Simulation summary

| crystal | symmetry | case | method | surface energy [J/m²] |
|---|---|---|---|---|
| GaAl2P2As | Imm2 | (0 1 0) surface, slab thickness = 5.9 Å | PBE | 1.0 |